[PBEsol, harmonic] Au₃Cd₅ (I4/mcm, #140), element: Au: root-mean-square displacement of Au along one axis at 298 K by PBEsol = 0.126 Å